DFT-HSE06 predicts that Fe interstitial impurity inside a free-standing trigonal-prismatic (2H) WSe₂ monolayer (remark: the same atoms are lower as another defect; such sites, shapes and spins missed their lab check) has a nearest-neighbor distance of the Fe atom (to Se) in the 0 charge state of 2.30 angstrom, a Bader partial charge on the Fe atom, cell charge 0 of 0.27 e, a nearest-neighbor distance of the Fe atom (to W) in the -1 charge state of 2.15 angstrom and a Bader partial charge on the Fe atom, cell charge -1 of 0.24 e.